Calculated properties

1. MoW8 [I4/mmm]: MACE-MPA-0 (machine-learned potential) G_H 148.5 GPa, E_Hill 391.7 GPa, elastic tensor component C11 581.8 GPa, elastic tensor component C12 250.6 GPa, elastic tensor component C13 250.1 GPa, elastic tensor component C33 579.3 GPa
2. MgYCu2 [Fm-3m]: PET-OMat-S (machine-learned potential) G_H 17.48 GPa, E_Hill 48.29 GPa, elastic tensor component C11 91.59 GPa, elastic tensor component C12 55.84 GPa, elastic tensor component C44 17.22 GPa, polycrystalline Poisson's ratio ν (Hill average) 0.381
3. Li2BrI [P4/mmm]: PET-OMat-S (machine-learned potential) G_H 13.93 GPa, E_Hill 34.33 GPa, elastic tensor component C11 42.09 GPa, elastic tensor component C12 7.51 GPa, elastic tensor component C13 13.99 GPa, elastic tensor component C33 37.26 GPa
4. barium titanate [Pm-3m], at the lattice parameters of BaTaO3: PBEsol G_H 92.25 GPa, E_Hill 222.3 GPa, elastic tensor component C11 221.7 GPa, elastic tensor component C12 77.53 GPa, elastic tensor component C44 108.8 GPa; vs lab value: unstrained BaTiO3 (cubic, Pm-3m): Young's modulus 120 GPa (ceramic, above Tc), C11 214 GPa, C12 140 GPa, C44 108 GPa (single crystal, paraelectric phase); unstrained BaTiO3 (tetragonal, P4mm): shear modulus 67 GPa (293 K, polycrystal average from single-crystal data)
5. Mg2ZrCu4Ge [P4/mmm]: MACE-MPA-0 (machine-learned potential) G_H 35.22 GPa, E_Hill 93.48 GPa, elastic tensor component C11 149.4 GPa, elastic tensor component C12 34.13 GPa, elastic tensor component C13 83.11 GPa, elastic tensor component C33 113.4 GPa
6. CaAu2 [P6/mmm]: PET-OMat-S (machine-learned potential) G_H 14.01 GPa, E_Hill 38.82 GPa, elastic tensor component C11 110.5 GPa, elastic tensor component C12 97.13 GPa, elastic tensor component C13 25.26 GPa, elastic tensor component C33 58.48 GPa
7. Y3Mn4Ge4 [Immm]: PET-OMat-S (machine-learned potential) G_H 55.39 GPa, E_Hill 135.2 GPa, polycrystalline Poisson's ratio ν (Hill average) 0.220, longitudinal sound velocity v_l (polycrystalline) 4.889 km s⁻¹, transverse sound velocity v_t of the polycrystalline aggregate 2.929 km s⁻¹, Debye temperature from elastic constants 367.0 K
8. Sn2SeO5 [P-421c]: SevenNet-0 (machine-learned potential) G_H 9.29 GPa, E_Hill 23.08 GPa, elastic tensor component C11 18.33 GPa, elastic tensor component C12 8.37 GPa, elastic tensor component C13 12.19 GPa, elastic tensor component C33 47.10 GPa
9. CoIrAl2Cu2 [C2/m]: MACE-MPA-0 (machine-learned potential) G_H 62.32 GPa, E_Hill 165.3 GPa, polycrystalline Poisson's ratio ν (Hill average) 0.326, longitudinal sound velocity v_l (polycrystalline) 5.086 km s⁻¹, transverse sound velocity v_t of the polycrystalline aggregate 2.582 km s⁻¹, Debye temperature from elastic constants 368.4 K
10. Zn2Pt3 [R-3m]: PET-OMat-S (machine-learned potential) G_H 41.27 GPa, E_Hill 113.9 GPa, elastic tensor component C11 235.9 GPa, elastic tensor component C12 126.0 GPa, elastic tensor component C13 110.3 GPa, elastic tensor component C33 261.7 GPa
11. MnAu3 [Pm-3m]: SevenNet-l3i5 (machine-learned potential) (remark: not the ground state) G_H 22.31 GPa, E_Hill 63.31 GPa, elastic tensor component C11 154.8 GPa, elastic tensor component C12 116.9 GPa, elastic tensor component C44 24.89 GPa, polycrystalline Poisson's ratio ν (Hill average) 0.419
12. MnPtFe6 [P-6m2]: MACE-MPA-0 (machine-learned potential) G_H 46.76 GPa, E_Hill 123.6 GPa, elastic tensor component C11 195.4 GPa, elastic tensor component C12 111.7 GPa, elastic tensor component C13 49.60 GPa, elastic tensor component C33 231.6 GPa
13. SrIrPd [Imma]: SevenNet-0 (machine-learned potential) G_H 35.00 GPa, E_Hill 95.18 GPa, polycrystalline Poisson's ratio ν (Hill average) 0.360, longitudinal sound velocity v_l (polycrystalline) 3.882 km s⁻¹, transverse sound velocity v_t of the polycrystalline aggregate 1.817 km s⁻¹, Debye temperature from elastic constants 223.7 K
14. CrAg5 [Cmmm]: MACE-MPA-0 (machine-learned potential) G_H 30.31 GPa, E_Hill 81.61 GPa, polycrystalline Poisson's ratio ν (Hill average) 0.346, longitudinal sound velocity v_l (polycrystalline) 3.748 km s⁻¹, transverse sound velocity v_t of the polycrystalline aggregate 1.817 km s⁻¹, Debye temperature from elastic constants 232.7 K
15. Cr8Co [I4/mmm]: MACE-MPA-0 (machine-learned potential) G_H 108.3 GPa, E_Hill 269.9 GPa, elastic tensor component C11 338.3 GPa, elastic tensor component C12 93.08 GPa, elastic tensor component C13 97.10 GPa, elastic tensor component C33 341.0 GPa
16. SrPdF6 [R-3]: LDA G_H 10.63 GPa, E_Hill 29.79 GPa, elastic tensor component C11 69.25 GPa, elastic tensor component C12 45.40 GPa, elastic tensor component C13 38.95 GPa
17. Ca2VO3 [Immm]: PET-OMat-S (machine-learned potential) G_H 80.49 GPa, E_Hill 195.8 GPa, polycrystalline Poisson's ratio ν (Hill average) 0.216, longitudinal sound velocity v_l (polycrystalline) 7.598 km s⁻¹, transverse sound velocity v_t of the polycrystalline aggregate 4.570 km s⁻¹, Debye temperature from elastic constants 642.3 K
18. MgSnSb2O8 [C2/m]: MACE-MPA-0+D3(BJ) (machine-learned potential) G_H 33.48 GPa, E_Hill 86.98 GPa, polycrystalline Poisson's ratio ν (Hill average) 0.299, longitudinal sound velocity v_l (polycrystalline) 4.702 km s⁻¹, transverse sound velocity v_t of the polycrystalline aggregate 2.518 km s⁻¹, Debye temperature from elastic constants 351.8 K
19. Cd7ZnS6Se2 [P3m1]: SevenNet-0 (machine-learned potential) G_H 12.27 GPa, E_Hill 34.02 GPa, elastic tensor component C11 67.78 GPa, elastic tensor component C12 43.21 GPa, elastic tensor component C13 36.21 GPa, elastic tensor component C33 84.21 GPa
20. CrPt2Cd [P4/mmm], at the lattice parameters of CrPt2Ag: SevenNet-l3i5 (machine-learned potential) G_H 72.41 GPa, E_Hill 198.3 GPa, polycrystalline Poisson's ratio ν (Hill average) 0.369, longitudinal sound velocity v_l (polycrystalline) 4.870 km s⁻¹, transverse sound velocity v_t of the polycrystalline aggregate 2.216 km s⁻¹, Debye temperature from elastic constants 297.6 K
21. lanthanum monogermanide [Cmcm]: PET-MAD-S 1.6 (machine-learned potential) G_H 21.59 GPa, E_Hill 57.47 GPa, polycrystalline Poisson's ratio ν (Hill average) 0.331, longitudinal sound velocity v_l (polycrystalline) 3.605 km s⁻¹, transverse sound velocity v_t of the polycrystalline aggregate 1.812 km s⁻¹, Debye temperature from elastic constants 202.4 K
22. Zr3Ni2Cu [P4/mmm]: EAM (force field) G_H 47.25 GPa, E_Hill 125.6 GPa, elastic tensor component C11 155.0 GPa, elastic tensor component C12 106.8 GPa, elastic tensor component C13 106.9 GPa, elastic tensor component C33 152.9 GPa
23. La2Pt3Cd3 [Amm2]: MACE-MPA-0 (machine-learned potential) G_H 18.74 GPa, E_Hill 50.76 GPa, polycrystalline Poisson's ratio ν (Hill average) 0.354, longitudinal sound velocity v_l (polycrystalline) 2.807 km s⁻¹, transverse sound velocity v_t of the polycrystalline aggregate 1.333 km s⁻¹, Debye temperature from elastic constants 155.6 K
24. DyCuNiGe2 [I-4m2]: MACE-MPA-0 (machine-learned potential) G_H 48.98 GPa, E_Hill 128.3 GPa, elastic tensor component C11 176.3 GPa, elastic tensor component C12 62.07 GPa, elastic tensor component C13 91.73 GPa, elastic tensor component C33 169.3 GPa